{"formula": "C5H12N2S", "sg": "P21/c", "xc": "r2SCAN+D4", "electron effective mass [m₀]": 3.12}
{"formula": "PbCoNi2", "sg": "F-43m", "case": "in the Ni2CoSn lattice", "xc": "DFT (r2SCAN)", "theoretical Eg [eV]": 0.00}
{"formula": "Na2NiH4", "sg": "I4/mmm", "xc": "RPA@PBEsol", "remark": "doubtful: it includes the strain energy of another functional's geometry", "ΔHf [eV atom⁻¹]": -0.14}
{"formula": "TaPdTe4", "sg": "Cm", "case": "+1% biaxial strain in the (100) plane", "xc": "DFT (r2SCAN)", "density of states within about 0.2 eV of the Fermi energy [states/eV per atom]": 0.530}
{"formula": "ordered CaHf0.5Ti0.5O3", "sg": "P4/mcc", "xc": "hybrid DFT (HSE06)", "cell volume per atom [Å³ per atom]": 12.0}
{"formula": "lithium orthotantalate", "sg": "I-43m", "xc": "SevenNet-0 (machine-learned potential)", "polycrystalline P-wave velocity [km s⁻¹]": 5.430, "vt (polycrystal) [km s⁻¹]": 3.049, "Debye temperature from elastic constants [K]": 474.4}
{"formula": "Au3Pd3V2", "sg": "Fmmm", "xc": "LDA+SOC", "density of states within about 0.2 eV of the Fermi energy [states/eV per atom]": 1.251, "highest spin magnetic moment among all atomic sites [Bohr magnetons]": 2.067, "largest orbital moment magnitude on any atom [Bohr magnetons]": 0.064}
{"formula": "La4RhLi2In", "sg": "R-3m", "xc": "DFT-PBEsol", "density of states within about 0.2 eV of the Fermi energy [states/eV per atom]": 0.919}
{"formula": "Nb2W3Ni", "sg": "C2", "case": "at 8 GPa", "xc": "DFT (r2SCAN)", "density of states within about 0.2 eV of the Fermi energy [states/eV per atom]": 0.919}
{"formula": "Cu2ScYO4", "sg": "P-3m1", "case": "under biaxial strain of -3.6% in the (0001) plane, other dimensions fixed", "xc": "DFT (r2SCAN)", "⟨dNN⟩ [Å]": 1.887, "smallest first-neighbour distance of yttrium [Å]": 2.195, "longest Y–X distance (X = first-shell neighbor) [Å]": 2.195}
{"formula": "Mg8SnSi3O16", "sg": "Pm", "xc": "hybrid DFT (HSE06)", "absorption edge at α = 10 μm⁻¹ [eV]": 5.840, "power reflection coefficient at 589 nm [%]": 5.898, "refractive index n (λ = 589 nm)": 1.641, "k at 589 nm": 0.000, "refractive index n (λ = 193 nm)": 1.839, "k at 193 nm": 0.234}
{"formula": "K4IrS4", "sg": "C2/m", "xc": "DFT (r2SCAN)", "remark": "not the ground state", "polycrystalline P-wave velocity [km s⁻¹]": 3.465, "vt (polycrystal) [km s⁻¹]": 1.883, "Debye temperature from elastic constants [K]": 204.0}
{"formula": "RbYIn2I6", "sg": "R3", "xc": "vdW-DF-cx", "reciprocal of the direction-averaged inverse hole effective mass [m₀]": 0.894}
{"formula": "cubic LaFeO3", "sg": "Pm-3m", "xc": "DFT (r2SCAN)", "a-axis length [Å]": 3.892, "mass per unit volume [g/cm^3]": 6.838, "⟨dNN⟩ [Å]": 2.107, "experimental value": "LaFeO3 (orthorhombic perovskite, Pbnm setting, Pnma): density 6.656 g/cm³ (X-ray density)"}
{"formula": "Pt5Hf3", "sg": "Pbam", "xc": "PET-OMAD-S (machine-learned potential)", "ΔHf [eV atom⁻¹]": -1.03}
{"formula": "AlTi2", "sg": "Cmcm", "xc": "DFT-PBEsol", "density of states within about 0.2 eV of the Fermi energy [states/eV per atom]": 0.931, "Voigt–Reuss–Hill shear modulus [GPa]": 68.59, "Hill Young's modulus EH [GPa]": 172.9, "polycrystalline Poisson's ratio ν (Hill average)": 0.260, "polycrystalline P-wave velocity [km s⁻¹]": 7.091, "vt (polycrystal) [km s⁻¹]": 4.038}